Simulation summary

* low-density amorphous InGaZnO4 (5.53 g/cm³), In atom (with a share of the trapped electrons; neighbours O at 2.07 and 2.21 Å; nearest metal Ga at 2.78 Å; 3.59 Å from the defect) at interstitial H (charge -1; as a hydroxyl; nearest metals In at 2.6 Å, Ga at 2.6 Å, Ga at 3.1 Å, In at 3.3 Å and Ga at 3.4 Å): r²SCAN (remark: not checked against measurements; a learned potential made the glass; metals trap two of the electrons, and in HSE06 such forms are almost never as stable as charge +1; without the cell's charged background, about 0.2 eV higher per unit of positive charge; with the core hole its sign may differ) initial-state In 1s core-level binding energy shift relative to the In average in the defect-free film 0.50 eV, initial-state chemical shift of the In 1s XPS binding energy from the same atom's defect-free value 0.45 eV